Calculated properties

formula; case; theory; remark; result
reaction of adsorbed Si₂H₆ with adsorbed Br to form adsorbed SiH₃SiH₂ and adsorbed HBr on the Si-terminated (101̄2) facet of NbSi₂; -; rev-vdW-DF2; -; "d_TS(Si-H), breaking bond 2.34 Å; d_TS(H-Br), forming bond 1.75 Å; magnitude of the imaginary frequency at the transition state in the rigid-slab approximation 698 cm^-1; Bader charge on the adsorbate in the transition state (net) -0.70 e; ΔZPE‡ (forward) -0.09 eV"
low-cristobalite SiO₂(101) with 4.9 single silanol groups per square nanometre; "reaction O-SiMe3* + OH → O-SiMe2(CH2)* + H2O (hydrogen abstraction by a radical; following O-H* + SiMe3(NMe2) → O-SiMe3* + HNMe2; the grafted Si is bonded to one O of the surface), surface supercell of 1.63 nm²"; ωB97M-V//r2SCAN+rVV10 with a CCSD(T) cluster correction; not checked against measurements; "overall reaction energy, from separated reactants to separated products -0.78 eV; E(adsorbed products) − E(separated reactants), before desorption -0.88 eV; E_des of the gaseous product 0.10 eV"